Compound, Space group, Functional, Total magnetic moment per atom [μB/atom]
CrAsO4, I41md, r²SCAN+rVV10, 0.0
yttrium rhodium telluride (Y₃RhTe₄), "Amm2, #38", r²SCAN+rVV10, 0.0